With r²SCAN, we obtain for a Ga atom (bonded to 4 O; 3.55 Å from the defect) at an O vacancy (charge 0; the missing O was bonded to 2 In and 2 Zn; nearest metals In at 1.6 Å, In at 1.9 Å, Zn at 2.4 Å, Zn at 3.1 Å and Ga at 3.6 Å) in low-density amorphous InGaZnO₄ (5.53 g/cm³) (remark: not checked against measurements; a learned potential made the glass; with the core hole its sign may differ) a Ga 1s binding energy shift without final-state effects, relative to the Ga average in the defect-free film of 0.52 eV and an initial-state ΔBE(Ga 1s) vs. the same atom without the defect of -0.01 eV.